Calculated properties

revPBE0 predicts that Se on the I site (Se_I) (site 3 of 3) in Ba4 I5 P1 [P-1, No. 2] (substitution level 1/15) (remark: doubtful) has a calculated widest gap near the Fermi level of 2.064 eV.

BEEF-vdW gives a Hf3 Si2(1 0 0) slab [P4/mbm, No. 127] (thickness t = 7.0 Å) a work function of 4.05 eV.

r2SCAN+rVV10 gives the (001) surface of Hf3CoGe2 [Pnma] (10.3 Å film) (remark: doubtful: it includes the strain energy of another functional's geometry) a surface energy of 2.14 J/m².

HSE06 hybrid DFT predicts that a neutral Au-on-Ca antisite in CaYAu2Ga4 [Amm2] (32-atom cell) has a density of states within about 0.4 eV of the Fermi level of 0.245 states/eV per atom.

DFT (PBEsol) predicts that As1 Ba4 Mg4 O2 P3 [Amm2, No. 38] has an energy of mixing from Ba2Mg2As2O and Ba2Mg2P2O in the I4/mmm structure of 2.029 meV/atom.

DFT (PBEsol) predicts that a (110) film of RuPtNi2Al2 (about 8 Å thick, with Cu for the outermost Al) has a density of states within about 0.2 eV of the Fermi level of 1.053 states/eV per atom, a spin polarisation near the Fermi level of -2.39 % and a largest spin moment on one atom of 0.256 μB.

PET-OMAD-S (machine-learned potential) gives Y5 Zn1 [P4/mmm, No. 123] an energy of formation of -0.10 eV per atom.

r2SCAN+rVV10 gives a Rh1 Sc2 Zn1(1 1 0) slab [Fm-3m, No. 225] (thickness t = 6.9 Å) a calculated band gap of 0.00 eV.

WC predicts that a Hg2 S3 Zn1(0 1 0) slab [Cmc21, No. 36] (thickness t = 7.0 Å) has an electron affinity of 4.55 eV.

DFT (PBEsol) gives As1 Sb4 Y5 [I4/mmm, No. 139] a density of states within about 0.2 eV of the Fermi level of 0.146 states/eV per atom, a shear modulus (Hill average) of 39.86 GPa, a Young's modulus (Hill average) of 99.98 GPa, an elastic constant C11 of 117.5 GPa, an elastic constant C12 of 66.65 GPa and an elastic constant C13 of 18.20 GPa.

r2SCAN meta-GGA gives a Bi1 Ca1(1 1 0) slab [P4/mmm, No. 123] (thickness t = 10.5 Å) a work function of 3.37 eV.

DFT (PBEsol) predicts that the neutral Si self-interstitial (Si_i) in P1 Si3 Te4 Y8 [R-3m, No. 166] (32-atom supercell, elemental reference states) has a defect formation energy of 2.02 eV.

HSE12s predicts that the (11-20) surface of SrInAlGe2 [P3m1] (6.5 Å film) (remark: doubtful: the gap is so narrow that the bands may be crossed or inverted) has a calculated band gap of 0.12 eV.

r2SCAN meta-GGA gives Si on the As site (Si_As) (next to 4 Al) in Al2 As3 Ga1 [P63mc, No. 186] (substitution level 1/24) (remark: doubtful: the moment doesn't fit the electron count, so bands are partly filled on this k-mesh) a net spin moment of the cell of 0.556 μB and a largest spin moment on one atom of 0.118 μB.

r2SCAN meta-GGA predicts that a Mn2 Rh3 Sb1(10-10) slab [P-3m1, No. 164] (thickness t = 11.3 Å) has a net moment of 1.55 μB per atom.

DFT (PBEsol) predicts that the (11-20) surface of MgHfAs2 [R3m] (3.8 Å film) has an electron affinity of 4.49 eV.

HSE06 hybrid DFT gives a neutral vacancy on the Sc sublattice (V_Sc) in Ba1 P1 Sc1 [P4/nmm, No. 129] (calculated in a cell of 24 atoms) a density of states within about 0.4 eV of the Fermi level of 0.665 states/eV per atom.

r2SCAN+SOC gives Bi on the vanadium site (Bi_V) in Co3 V1 [Pm-3m, No. 221] (substitution level 1/8) a density of states within about 0.4 eV of the Fermi level of 0.874 states/eV per atom.

r2SCAN+SOC predicts that neutral antisite Al on the Sc sublattice (Al_Sc) in Ag1 Al3 Ge2 Sc3 [P31m, No. 157] (calculated in a cell of 27 atoms) has a density of states within about 0.4 eV of the Fermi level of 0.456 states/eV per atom.

DFT-LDA predicts that a Co4 In1 S8(0 0 1) slab [F-43m, No. 216] (thickness t = 14.4 Å) has a density of states within about 0.2 eV of the Fermi level of 0.510 states/eV per atom.

r2SCAN meta-GGA gives a neutral Si vacancy (8-fold site) in Co7Ge2Si2 [P3m1] (33-atom cell, from the pure elements) (remark: doubtful: it includes the strain energy of another functional's geometry) a defect formation energy of 1.01 eV.

SOGGA predicts that a neutral Nb-on-Al antisite (site 3 of 3) in NbCo6Al5 [Cmmm] (36-atom cell, from the pure elements) (remark: doubtful: it includes the strain energy of another functional's geometry) has a defect formation energy of 0.88 eV.

r2SCAN meta-GGA gives Fe2 Mn5 Ni3 [P4/mmm, No. 123] (remark: doubtful: it relaxed to a cell whose proportions differ from the given one's by over 8%) a density of states within about 0.2 eV of the Fermi level of 0.452 states/eV per atom, a spin polarisation near the Fermi level of -43.96 %, a shear modulus (Hill average) of 79.56 GPa, a Young's modulus (Hill average) of 200.7 GPa, an elastic constant C11 of 242.8 GPa and an elastic constant C12 of 89.21 GPa.

SOGGA gives a Ga1 In1 P1 Sb1(1 0 0) slab [Pmm2, No. 25] (thickness t = 14.7 Å) an ionization potential of 4.38 eV.

PET-OMat-S (machine-learned potential) predicts that Fe2Co3Ge [P-3m1] has an elastic constant C44 of 61.48 GPa, a Poisson's ratio (Hill average) of 0.313, a longitudinal speed of sound in a polycrystal of 5.545 km/s, a transverse speed of sound in a polycrystal of 2.891 km/s and an elastic Debye temperature of 424.6 K.

HSE12s predicts that a C1 Sc6 Si2(1 1 1) slab [Fm-3m, No. 225] (thickness t = 5.0 Å) has a calculated band gap of 0.00 eV.

WC gives the (1 0 0) facet of AgInS2 (silver indium sulfide) [Pna21, No. 33] (thickness t = 14.0 Å) an electron affinity of 4.93 eV.

DFT (PBEsol) predicts that a neutral Si-on-Co antisite in HfCoSi [P4/nmm] (24-atom cell) has a density of states within about 0.4 eV of the Fermi level of 0.572 states/eV per atom.

SevenNet-l3i5 (machine-learned potential) gives Cu1 K2 Sb1 [Cmcm, No. 63] a volume of 33.2 Å³ per atom.

r2SCANh gives Cd3 Mg2 S4 Se1 [Imm2, No. 44] a calculated widest gap near the Fermi level of 2.718 eV and a calculated gap between filled and empty levels of 2.718 eV.

r2SCAN meta-GGA gives the (010) surface of Ca2MnO4 [Pbam] (4.6 Å film) a net moment of 0.43 μB per atom.

PBE0+SOC gives Al1 Ga1 Hg1 Se2 [C2/m, No. 12] (remark: doubtful: it relaxed to a cell whose proportions differ from the given one's by over 8%) an energy of mixing from HgGa2Se2 and HgAl2Se2 in the C2/m structure of -13.02 meV/atom.